crystal; space group; method; states at Fermi level with spin-orbit coupling [per eV per atom]; cohesive energy with spin-orbit coupling [eV/atom]
La4IrPt; C2/c; r2SCAN meta-GGA; 1.03; 5.23